DFT results

silicon (100)-(2×1) surface with one OH group and one hydrogen atom per dimer and the groups lined up on one side of the row, band of the N-C stretch of CH2 bonded to C and N (mixed with the N-C stretch of CH3 bonded to N; skeletal bend at Hf bonded to three N and O; one mode per cell) at the reacting site after the step O-H* + Hf(NEtMe)4 → O-Hf(NEtMe)3* + HNEtMe, 1.2 nm² surface cell by GGA-PBEsol (remark: the product may have lower forms) => harmonic normal-mode frequency 1153 cm-1
α-cristobalite SiO2(101) with a single-silanol density of 4.9 nm⁻², gain peak (mostly the O-H stretch of hydrogen-bonded OH bonded to Si) in the infrared difference spectrum (after less before, reacting groups only, field normal to the surface, 20 cm-1 line width) of the step Hf-O-H* + ZrCl4 → Hf-O-ZrCl3* + HCl (earlier: HfCl4 binds at O-H and loses Cl as HCl, then H2O replaces the grafted group's Cl with OH, releasing HCl (three times)), 1.6 nm² surface cell by r²SCAN+rVV10 (remark: such values missed their lab check in r2SCAN+rVV10; the product may have lower forms) => harmonic normal-mode frequency 3539 cm-1
β-silicon nitride, carbon-on-nitrogen substitution paired with hydrogen at an interstitial site, charge 0, Cs symmetry, local vibrational mode: the 2nd highest of 2, a bend or wag of H across its bond to C by PBEsol at r²SCAN's lattice (remark: may lie within the host's longitudinal optical band) => mode frequency (harmonic) 1129 cm-1
monoclinic hafnia (No. 14), silicon-on-hafnium substitution paired with a tin-on-hafnium substitution, charge +1, C1 symmetry, local vibrational mode: the 3rd highest of 3, mainly a stretch of O-Si by r²SCAN (remark: its lab check passed, but had no case like this; may lie within the host's longitudinal optical band) => mode frequency (harmonic) 862 cm-1, ω_harm (defect ²⁸Si → ³⁰Si) 855 cm-1, harmonic frequency ω with an O atom 1.66 Å away from the defect's Si labeled as ¹⁸O instead of ¹⁶O 833 cm-1